{"formula": "GaN", "case": "pair made of B at the Ga position and a Ga vacancy, in the lowest-lying minimum on its diffusion path", "xc": "HSE06", "remark": "a rival form or path lies close; not checked against measurements", "V_rel (q = -3, EF = VBM) [Å3]": -8.2, "relaxation volume ΔV_rel of the -3 charge state, Fermi energy at the conduction band edge [Å3]": -26.5}
{"formula": "LuSi", "sg": "Cmcm", "case": "Lu self-interstitial", "xc": "r2SCAN", "relaxation volume in a 192-site supercell [Å3]": 25.5, "shortest defect–Lu distance [angstrom]": 2.57, "Q_Bader(Lu), defect atom [e]": 0.56}
{"formula": "β-Si3N4", "case": "pair made of C at the N position and O at the N position, global-minimum configuration found for each charge state", "xc": "DD-r2SCAN", "remark": "the pair may not be bound; not checked against measurements", "V_rel (q = +2, EF = VBM) [Å3]": 0.5, "relaxation volume ΔV_rel of the +2 charge state, Fermi energy at the conduction band edge [Å3]": 5.0, "∂E^f/∂ε_biax, (001) plane, tensile ε > 0, q = +2, EF = VBM [meV/%]": -196, "dE_f/dε (uniaxial stress ∥ [100], tensile ε > 0, q = +2, EF = E_VBM) [meV/%]": -57}
{"formula": "β-Ga2O3", "case": "Mo at the Ga position, global-minimum configuration found for each charge state", "xc": "HSE06", "remark": "not checked against measurements", "V_rel (q = +1, EF = VBM) [Å3]": 4.7, "relaxation volume ΔV_rel of the +1 charge state, Fermi energy at the conduction band edge [Å3]": 12.1}
{"formula": "alpha-quartz SiO2", "sg": "P3221", "case": "N at the O position, global-minimum configuration found for each charge state", "xc": "DD-r2SCAN", "remark": "not checked against measurements", "V_rel (q = -1, EF = VBM) [Å3]": 4.5, "relaxation volume ΔV_rel of the -1 charge state, Fermi energy at the conduction band edge [Å3]": -16.2, "∂E^f/∂ε_biax, (001) plane, tensile ε > 0, q = -1, EF = VBM [meV/%]": -25, "strain derivative of the defect formation energy for uniaxial stress along [100] (tensile strain positive), charge state -1, EF at the VBM, minimum over defect orientations [meV/%]": -17, "formation energy change per unit tensile strain under [100] uniaxial stress, highest value over orientations, q = -1, EF at the valence band maximum [meV/%]": -5}
{"formula": "AlN", "case": "interstitial He, in the lowest-lying minimum on its diffusion path", "xc": "PBEsol", "remark": "not checked against measurements", "defect relaxation volume for q = 0 [Å3]": 3.1}
{"formula": "ZrAl3", "sg": "I4/mmm", "case": "Si at the Al position, Al on 4e sites, Al3Zr prototype (D0_23)", "xc": "r2SCAN", "relaxation volume in a 200-site supercell [Å3]": -3.2, "shortest defect–Zr distance [angstrom]": 2.76, "Si defect-atom offset from the site center, Δr [angstrom]": 0.19, "Q_Bader(Si), defect atom [e]": -1.42}
{"formula": "4H-SiC", "sg": "P63mc", "case": "O on C's site next to P on Si's site, in its lowest form at each charge", "xc": "DD-r2SCAN", "remark": "not checked against measurements", "V_rel (q = +2, EF = VBM) [Å3]": -0.3, "relaxation volume ΔV_rel of the +2 charge state, Fermi energy at the conduction band edge [Å3]": 0.6, "∂E^f/∂ε_biax, (001) plane, tensile ε > 0, q = +2, EF = VBM [meV/%]": -122, "strain derivative of the defect formation energy for uniaxial stress along [100] (tensile strain positive), charge state +2, EF at the VBM, minimum over defect orientations [meV/%]": -96, "formation energy change per unit tensile strain under [100] uniaxial stress, highest value over orientations, q = +2, EF at the valence band maximum [meV/%]": 47}